Simulation summary

Compound & Symmetry & Case & Method & Result \\
\hline
GeSi2O6 & C2 & (100)-plane biaxial strain: -0.8% & PET-OMAD-S (machine-learned potential) & energy relative to the unstrained cell 0.422 meV/atom; mean in-plane stress, positive in tension -0.638 GPa \\
wurtzite InN & - & under uniaxial strain of +2.4% in the [0001] direction & WC & energy relative to the unstrained cell 4.372 meV/atom; uniaxial stress, positive in tension 3.832 GPa \\
ordered Sn0.25Si0.75 & R3m & under uniaxial strain of -1.5% in the [0001] direction & RPBE & energy relative to the unstrained cell 2.483 meV/atom; uniaxial stress, positive in tension -2.148 GPa \\
Ba2LaNbO6 & C2/m & under uniaxial strain of +1.5% in the [001] direction & PET-OMAD-S (machine-learned potential) & energy relative to the unstrained cell 1.577 meV/atom; uniaxial stress, positive in tension 2.131 GPa \\
ScPb2NbO6 & Amm2 & +1% biaxial strain in the (001) plane & LAK & energy relative to the unstrained cell 1.946 meV/atom; mean in-plane stress, positive in tension 2.398 GPa \\
K2Sr3La2O7 & Immm & +2.4% uniaxial strain along [100], other dimensions held & optB88-vdW & energy relative to the unstrained cell 4.743 meV/atom; uniaxial stress, positive in tension 3.337 GPa \\
Ga4Al2Sb2PN3 & Pm & +1.6% uniaxial strain along [001] & MACE-MPA-0 (machine-learned potential) & energy relative to the unstrained cell 1.265 meV/atom; uniaxial stress, positive in tension 1.324 GPa \\
ordered Ta0.25Nb0.75N & P-6m2 & under uniaxial strain of +1.5% in the [0001] direction, other dimensions fixed & PET-OMAD-S (machine-learned potential) & energy relative to the unstrained cell 4.951 meV/atom; uniaxial stress, positive in tension 9.914 GPa \\
ScGa2AlO6 & Cm & (100)-plane biaxial strain: +0.75% & MACE-MPA-0 (machine-learned potential) & energy relative to the unstrained cell 0.813 meV/atom; mean in-plane stress, positive in tension 1.560 GPa \\
TiCuAl2 & Imm2 & under uniaxial strain of +3% in the [010] direction & SevenNet-0 (machine-learned potential) & energy relative to the unstrained cell 1.849 meV/atom; uniaxial stress, positive in tension 1.151 GPa \\
ordered W0.5Mo0.5S2 & - & isolated sheet, both in-plane lattice constants changed by +0.75% & GFN1-xTB (tight binding) & energy relative to the unstrained cell 1.300 meV/atom; mean in-plane stress, positive in tension 0.896 N/m \\
In2GaN3 & Cm & (010)-plane biaxial strain: -1.5% & PET-MAD-S 1.6 (machine-learned potential) & energy relative to the unstrained cell 5.263 meV/atom; mean in-plane stress, positive in tension -4.037 GPa \\